DFT results

| formula | space group | method | maximum magnetic moment on an individual atom [Bohr magnetons] | saturation magnetization [T] | unsigned degree of spin polarisation at E_F [%] |
|---|---|---|---|---|---|
| Mn8Ti2ZrHf | Cm | r²SCAN | 3.11 | 0.52 | 25 |